First-principles data

crystal; space group; system; functional; density of states within about 0.4 eV of the Fermi level [states/eV per atom]
Ti₆Al₂P; #189; neutral point defect V_Ti (13-fold site), simulation box of 54 atoms; DFT-HSE06; 0.568